Compound	Space group	System	Method	Basal-plane (⊥ c) lattice thermal conductivity at room temperature [W m⁻¹ K⁻¹]
HgCdSe2	#156	3/3 SL	PBEsol	1.466